First-principles data

tetragonal Ga3MgSn4Sr2 (#115) by r2SCAN => mean density of states in a window of roughly ±0.4 eV centred on E_F 0.324 states/eV per atom
WMn2Si (Fm-3m), Ta substituting for W, 1 in 8 by HSE06 => mean density of states in a window of roughly ±0.4 eV centred on E_F 0.417 states/eV per atom
ScZr2As (Cmcm), P substituting for As, 1 in 6 by r2SCAN => mean density of states in a window of roughly ±0.4 eV centred on E_F 0.816 states/eV per atom
monoclinic Co2Ni3Pd3 (#8), Al-on-Pd substitution (next to 4 Co, 5 Ni and 3 Pd), substituted fraction x = 1/9 by PBEsol => mean density of states in a window of roughly ±0.4 eV centred on E_F 1.211 states/eV per atom, spin polarisation of the electronic states near the Fermi level -58.45 %, M_tot per cell 17.49 μ_B, largest local spin magnetic moment μ_spin 1.831 μ_B